* Cu3Au-type MnPt3: r2SCAN meta-GGA compression modulus 228 GPa
* BiSe3Tl3 [No. 160]: r2SCAN meta-GGA compression modulus 17 GPa
* KLa6Hf10Se6S20 [C2/m]: r2SCAN meta-GGA compression modulus 35 GPa
* AlBe4C2N [No. 156]: r²SCAN+rVV10 compression modulus 204 GPa